* amorphous InGaZnO4 quenched at 270 K/ps, O atom (neighbours Ga at 1.86 Å (which has 4 O), Ga at 2.10 Å (4 O), In at 2.16 Å (6 O), In at 2.23 Å (6 O); 2.35 Å from the defect) at interstitial H (charge -1; as H on metal; nearest metals Ga at 1.7 Å, Ga at 1.8 Å, Ga at 2.5 Å, In at 2.8 Å and Ga at 3.2 Å): r2SCAN meta-GGA (remark: not checked against measurements; a learned potential made the glass; usually not the lowest form at this charge; includes a lasting rearrangement of the glass; without the cell's charged background, about 0.2 eV higher per unit of positive charge; with the core hole its sign may differ) initial-state O 1s core-level binding energy shift relative to the O average in the defect-free film 0.56 eV, O 1s binding energy shift in the initial-state approximation, relative to the same atom without the defect 0.74 eV